With r2SCAN, we obtain for rhombohedral Ni2CuSn4 (R-3m, #166) (biaxial ε∥ = +2%, (0001) plane) a lattice constant a of 4.263 Å, a lattice constant c of 25.56 Å, a density of 8.121 g/cm³, a mean distance to the nearest neighbour of 2.585 Å, a shortest distance from Cu to its first shell of neighbours of 2.473 Å and a longest distance from Cu to its first shell of neighbours of 2.788 Å. Calculations on orthorhombic Au3Cu (Pmmn, #59) (biaxial ε∥ = +1.6%, (001) plane) with r2SCAN yield a lattice constant a of 4.767 Å, a lattice constant b of 5.682 Å, a lattice constant c of 4.831 Å, a density of 16.61 g/cm³, a mean distance to the nearest neighbour of 2.777 Å and a shortest distance from Cu to its first shell of neighbours of 2.786 Å. With r2SCAN, we obtain for orthorhombic Y3TaO7 (Cmcm, #63) a lattice constant a of 7.410 Å, a lattice constant b of 10.49 Å, a lattice constant c of 7.471 Å, a density of 6.399 g/cm³, a mean distance to the nearest neighbour of 2.092 Å and a shortest distance from Ta to its first shell of neighbours of 1.975 Å. Calculations on monoclinic VNi2Te6 (C2/m, #12) (P = 6 GPa) with rVV10 yield a lattice constant a of 12.02 Å, a lattice constant b of 3.664 Å, a lattice constant c of 10.41 Å, a density of 7.443 g/cm³, a mean distance to the nearest neighbour of 2.585 Å and a shortest distance from Te to its first shell of neighbours of 2.559 Å.